With r²SCAN+rVV10//rev-vdW-DF2, we obtain for MoOCl₂ adsorbed on the Mo(111) surface (remark: the same calculation in rev-vdW-DF2 missed its lab check on binding energies) a harmonic free energy of adsorption at 10 Pa (200 °C) of -5.38 eV, a harmonic free energy of adsorption at 10 Pa (300 °C) of -5.08 eV and a harmonic free energy of adsorption at 10 Pa (400 °C) of -4.78 eV.